Within r2SCAN+rVV10, the reaction GeH3C4H9(g) → GeH2C4H9* + H* (dissociative adsorption) at two bonded surface atoms (bare Si and bare Si) on Si(110) surface with its remaining dangling bonds terminated by H (1.25 nm² surface cell) is found to have a zero-point vibrational contribution to the activation energy out of the adsorbed precursor state of -0.10 eV, a ΔE_ZPE of the TS with respect to the separated reactants of -0.11 eV and a zero-point vibrational energy (ZPVE) correction to the adsorption energy of the reactant before it reacts of 0.00 eV.

Within r2SCAN+rVV10, the reaction O-Co(C5H5)* + H2O → O-Co(OH)* + CpH (co-reactant's ligand exchange; following O-H* + CoCp2 → O-Co(C5H5)* + CpH; the grafted Co is bonded to one O and one OH of the surface) on α-cristobalite SiO2(101) with 4.9 single silanols per nm² (1.63 nm² cell) (remark: its electronic state is in doubt; the reference surface isn't in its lowest form; the reference surface relaxed to a lower form) is found to have a zero-point vibrational contribution to the activation energy out of the adsorbed precursor state of -0.18 eV and a zero-point vibrational energy (ZPVE) correction to the adsorption energy of the reactant before it reacts of 0.15 eV.

The reaction Si2H6(g) + H* → Si2H5* + H2(g) (exchange with a surface group; the molecule's Si atom gives one of its own H atoms to the leaving group, and takes the surface's) at a surface Ge atom next to Ge on H-covered Si(001)-2×1 (2.36 nm² cell) was studied in r2SCAN+rVV10, where its zero-point vibrational contribution to the activation energy out of the adsorbed precursor state equals -0.12 eV, its ΔE_ZPE of the TS with respect to the separated reactants equals -0.08 eV, its zero-point vibrational energy (ZPVE) correction to the adsorption energy of the reactant before it reacts equals 0.04 eV and its ZPE correction to the reaction energy, separated reactants → separated products equals -0.10 eV.